Calculated properties

compound  system  theory  remark  result
ClF3 on clean α-Al2O3(0001)  coverage 0.73 per nm², intact  r2SCAN+rVV10  at best metastable, as a reacted form is lower in r2SCAN+rVV10  minimum F-Al distance between adsorbate F and surface Al 1.83 Å; largest Δr(Cl–F) upon adsorption 0.231 Å
F2 on unpassivated NiAl(110)  coverage 1.08 per nm², reacted: split into 2 × F (on Al), 1 F-F bond opened  RPBE  -  minimum F-Al distance between adsorbate F and surface Al 1.91 Å